* orthorhombic NbRu$_{6}$Si$_{5}$ in #65: mBEEF (remark: doubtful: it includes the strain energy of another functional's geometry) formation energy -0.6 eV/atom
* tetragonal Rh$_{2}$AgCu$_{3}$ in #123: PBEsol+DMFT largest lasting moment of a d shell in the paramagnet 0.277 μB, largest instantaneous moment of a d shell 1.216 μB, mass enhancement of the quasiparticles 1.307
* NbCo2 in P63/mmc, -3% biaxial strain in the (10-10) plane: HSE06 net magnetic moment 1.5 μB/atom
* tetragonal ZrNi$_{2}$As$_{2}$ in #139: r2SCAN formation energy -0.6 eV/atom